With HSE06, we obtain for intermetallic MnFeIr2 (I-4m2, No. 119) a magnetic moment per atom of 1.7 μB/atom.
With r2SCAN, we obtain for SnZn3SeTe3 (P4/mmm, No. 123) (remark: without LO-TO splitting) a highest Γ-point phonon frequency of 174 1/cm.
Calculations on zincblende gallium phosphide (F-43m, No. 216) with optB88-vdW yield a calculated band gap of 1.6 eV. When GaP (F-43m) is measured, the band gap is 2.26 eV (cubic, 300 K).
Calculations on Ag2SnSeTe2 (Cmc21) with r2SCAN yield an atomic volume of 32 Å^3/atom.